According to r²SCAN, the Si 2p core level of orthorhombic Ir₃Si₄ in Pnma (reference: silicon, in space group 227) has a binding energy with respect to E_F of 99.92 eV, a core-level shift (CLS) of 1.13 eV, an initial-state core-level shift of 1.28 eV and a relaxation contribution to the binding energy shift of -0.15 eV.